DFT results

Hf2TaAu (P4/mmm), Au_Ta^{×} center, relative to the pure elements, supercell of 32 atoms by r2SCAN → defect formation enthalpy ΔHf -0.6 eV
Ti4GaC2 (Cmcm), Va_Ga^{×} center, relative to the pure elements, supercell of 42 atoms by PBEsol → defect formation enthalpy ΔHf 2.6 eV
rhombohedral GaF3, H_i^{×} center, 32-atom host supercell, F-rich regime by r2SCAN (remark: doubtful) → defect formation enthalpy ΔHf 3.1 eV
Zr3GaC2 (P6_3/mmc), Zr_Ga^{×} center, relative to the pure elements, supercell of 36 atoms by r2SCAN → defect formation enthalpy ΔHf 1.8 eV
cubic diamond (C), Va_C^{×} center, relative to the pure elements, supercell of 54 atoms by SCC-DFTB (tight binding) → defect formation enthalpy ΔHf 6.8 eV; vs experiment: C (graphite, P63/mmc): vacancy formation energy 7 eV (experimental estimate)
CaLa3Pd12 (P4/mmm), B_i^{×} center, relative to the pure elements, supercell of 32 atoms by PET-OMat-S (machine-learned potential) → defect formation enthalpy ΔHf -1.0 eV
Ge6SSeTe4 (Pm), Va_Ge^{×} center (next to 2 S, 2 Se and 2 Te), relative to the pure elements, supercell of 24 atoms by BEEF-vdW (remark: doubtful: it includes the strain energy of another functional's geometry) → defect formation enthalpy ΔHf 0.3 eV
TlCu2InCl6 (R-3), He_i^{×} center, relative to the pure elements, supercell of 40 atoms by r2SCAN → defect formation enthalpy ΔHf 0.1 eV
VMoMn4 (F-43m), Va_Mo^{×} center, relative to the pure elements, supercell of 24 atoms by HSE06 (remark: doubtful: it includes the strain energy of another functional's geometry) → defect formation enthalpy ΔHf 3.7 eV
Zr2TiMoC4 (C2/m), Va_Ti^{×} center, relative to the pure elements, supercell of 32 atoms by HSE06 (remark: doubtful: it includes the strain energy of another functional's geometry) → defect formation enthalpy ΔHf 7.3 eV
Ba2CuGa3Al4 (P-4m2), Va_Ba^{×} center, relative to the pure elements, supercell of 30 atoms by PBEsol → defect formation enthalpy ΔHf 3.4 eV
BaPdCuSb2 (P4/nmm), neutral C interstitial, 30-atom cell, from the pure elements by HSE06 (remark: doubtful: it includes the strain energy of another functional's geometry) → defect formation enthalpy ΔHf 3.5 eV
MgZn6O7 (R3m), neutral Zn vacancy (site 3 of 6), 42-atom cell, from the pure elements by PBEsol → defect formation enthalpy ΔHf 5.6 eV
In8As7Sb (P-4m2), neutral As vacancy (site 1 of 3), 32-atom cell, from the pure elements by SG4 (remark: doubtful: it includes the strain energy of another functional's geometry) → defect formation enthalpy ΔHf 2.5 eV
ordered In0.5Ga0.5P0.75As0.25 (Pm), Va_P^{×} center (site 6 of 6), relative to the pure elements, supercell of 32 atoms by TM (remark: doubtful: it includes the strain energy of another functional's geometry) → defect formation enthalpy ΔHf 2.3 eV
Ta15Ru (Pm-3m), neutral Ta vacancy (site 4 of 4), 32-atom cell, Ru-rich by SG4 (remark: doubtful: it includes the strain energy of another functional's geometry) → defect formation enthalpy ΔHf 3.5 eV
La2Rh3Al (R-3m), Al_Rh^{×} center, relative to the pure elements, supercell of 24 atoms by PET-OMAD-S (machine-learned potential) → defect formation enthalpy ΔHf 0.6 eV
TeSe2 (C2), Va_Te^{×} center, 24-atom host supercell, Te-rich regime by rVV10 → defect formation enthalpy ΔHf 1.3 eV
ordered PtSSe0.5Te0.5 (Cm), Va_S^{×} center (site 2 of 4), relative to the pure elements, supercell of 36 atoms by LDA (remark: doubtful: it includes the strain energy of another functional's geometry) → defect formation enthalpy ΔHf 1.8 eV
VNi2Zn (P4/mmm), O_i^{×} center, relative to the pure elements, supercell of 32 atoms by PBEsol → defect formation enthalpy ΔHf -0.2 eV
BaRhIrSn2 (P4/nmm), Sn_Rh^{×} center, relative to the pure elements, supercell of 30 atoms by MS-PBEl (remark: doubtful: it includes the strain energy of another functional's geometry) → defect formation enthalpy ΔHf 0.9 eV
BaPtAl2 (Cmcm), Va_Ba^{×} center, relative to the pure elements, supercell of 32 atoms by MACE-MPA-0 (machine-learned potential) → defect formation enthalpy ΔHf 2.1 eV
La4Zn3Bi8 (Fmm2), O_i^{×} center, relative to the pure elements, supercell of 30 atoms by LDA (remark: doubtful: it includes the strain energy of another functional's geometry) → defect formation enthalpy ΔHf -2.8 eV
Hf2Ge (P-62m), neutral H interstitial, 27-atom cell, Ge-rich by HSE06 (remark: doubtful: it includes the strain energy of another functional's geometry) → defect formation enthalpy ΔHf -0.6 eV